Computed values

LaNiRuAs<sub>2</sub> (P4/nmm, No. 129)
functional: r2SCAN
reflectance at 450 nm: 51 %
reflectance at 550 nm: 45 %
reflectance at 633 nm: 46 %
reflectance at 650 nm: 46 %

Sm<sub>2</sub>HfS<sub>5</sub> (Pnma, No. 62)
functional: r2SCAN shifted to the HSE06 gap
remark: 4f levels left out
calculated absorption onset relative to the band gap: 0.61 eV
lowest photon energy with direct absorption coefficient α<sub>dir</sub> ≥ 10 μm⁻¹: 3.22 eV
absorption coefficient at 589 nm from direct transitions: 0.17 per μm
ideal PCE at 0.5 μm absorber thickness (direct transitions only): 11.5 %

ErZnSn2 (P4/nmm)
functional: r2SCAN
unscreened free-carrier plasma energy ħω_p: 5.38 eV
lowest principal unscreened plasma frequency: 4.13 eV
lowest plasmon energy: 14.19 eV
solar energy absorption of an opaque layer: 38 %
daylight transmittance of a 10 nm film: 16 %
width of the photon-energy range with hyperbolic dispersion: 0.00 eV

C9H10ClNO2 (P-1)
functional: r2SCAN+rVV10 shifted to the HSE06 gap
lowest photon energy with direct absorption coefficient α<sub>dir</sub> ≥ 1 μm⁻¹: 3.00 eV
calculated absorption onset relative to the band gap: 0.06 eV
lowest photon energy with direct absorption coefficient α<sub>dir</sub> ≥ 10 μm⁻¹: 3.27 eV
absorption coefficient at 589 nm from direct transitions: 0.00 per μm
ideal PCE at 0.5 μm absorber thickness (direct transitions only): 4.1 %